Simulation summary

compound; case; functional; remark; result
substrate-free film with 10 layers of cations cut parallel to (010) from a theta-phase Al2O3 crystal (C2/m); indexed on a 11.8 × 2.9 × 5.6 Å cell, bare; r2SCAN+rVV10; this method missed its lab check; "percentage change from bulk in the separation of cation layers 1 and 2 (labelled from the surface inwards, mean of upper and lower faces) 13.9 %; percentage change from bulk in the separation of cation layers 2 and 3 (labelled from the surface inwards, mean of upper and lower faces) -3.4 %; percentage change from bulk in the separation of cation layers 3 and 4 (labelled from the surface inwards, mean of upper and lower faces) 1.8 %; percentage change from bulk in the separation of cation layers 4 and 5 (labelled from the surface inwards, mean of upper and lower faces) -0.9 %; percentage change from bulk in the separation of cation layers 5 and 6 (labelled from the surface inwards, mean of upper and lower faces) 0.6 %"
unsupported (011) nanosheet comprising 12 cationic layers of orthorhombic Pca21-Hf0.5Zr0.5O2; polar axis c, Hf and Zr in alternate planes, with 3 H2O taken up on each face and 1 × (H⁺ taken off on the positive face and H⁺ added on the negative face) per 37 Å² cell; r2SCAN+rVV10; not checked against measurements; "relative change in interlayer spacing from the bulk value for cation layers 1 and 2 (layer 1 at the positive face of the polarisation) -8.7 %; relative change in interlayer spacing from the bulk value for cation layers 2 and 3 (layer 1 at the positive face of the polarisation) 2.0 %; relative change in interlayer spacing from the bulk value for cation layers 3 and 4 (layer 1 at the positive face of the polarisation) -1.4 %; relative change in interlayer spacing from the bulk value for cation layers 5 and 6 (layer 1 at the positive face of the polarisation) -0.4 %"
isolated ZnO(110) slab of 10 cation planes built from the B1 (Fm-3m) phase; 2×2 cell, with 5 H2O taken up on each face per 51 Å² cell; r2SCAN+rVV10; not checked against measurements; "percentage change from bulk in the separation of cation layers 1 and 2 (labelled from the surface inwards, mean of upper and lower faces) 10.3 %; percentage change from bulk in the separation of cation layers 2 and 3 (labelled from the surface inwards, mean of upper and lower faces) -3.9 %; percentage change from bulk in the separation of cation layers 3 and 4 (labelled from the surface inwards, mean of upper and lower faces) 1.9 %; percentage change from bulk in the separation of cation layers 4 and 5 (labelled from the surface inwards, mean of upper and lower faces) -1.0 %; percentage change from bulk in the separation of cation layers 5 and 6 (labelled from the surface inwards, mean of upper and lower faces) 0.8 %"
freestanding HfO2 membrane with (001) faces and 4 cation layers, derived from the tetragonal P42/nmc polymorph; indexed on a 3.6 × 3.6 × 5.2 Å cell, in-plane lattice relaxed, with areas as cut, bare; r2SCAN+rVV10; "this method missed its lab check; the film left that phase as it relaxed, and what it became depends on the search"; "percentage change from bulk in the separation of cation layers 1 and 2 (labelled from the surface inwards, mean of upper and lower faces) -6.7 %; percentage change from bulk in the separation of cation layers 2 and 3 (labelled from the surface inwards, mean of upper and lower faces) 11.2 %"
unsupported (101) nanosheet comprising 12 cationic layers of orthorhombic Pca21-ZrO2; polar axis c, bare, faces named by its polarization as cut; r2SCAN+rVV10; "this method missed its lab check; the film left that phase as it relaxed, and what it became depends on the search"; "relative change in interlayer spacing from the bulk value for cation layers 1 and 2 (layer 1 at the positive face of the polarisation) -27.2 %; relative change in interlayer spacing from the bulk value for cation layers 2 and 3 (layer 1 at the positive face of the polarisation) 20.5 %; relative change in interlayer spacing from the bulk value for cation layers 3 and 4 (layer 1 at the positive face of the polarisation) -16.6 %; relative change in interlayer spacing from the bulk value for cation layers 4 and 5 (layer 1 at the positive face of the polarisation) 14.1 %; relative change in interlayer spacing from the bulk value for cation layers 5 and 6 (layer 1 at the positive face of the polarisation) -13.6 %; relative change in interlayer spacing from the bulk value for cation layers 6 and 7 (layer 1 at the positive face of the polarisation) 12.9 %"